First-principles data

1. orthorhombic ZnMg₃F₈ (Immm): GGA-PBEsol mean distance from Mg to its 6 nearest neighbours 1.995 Å
2. monoclinic ZnMgGe₂O₆ (C2/c): GGA-PBE mean distance from Mg to its 6 nearest neighbours 2.118 Å, mean distance from Zn to its 6 nearest neighbours 2.200 Å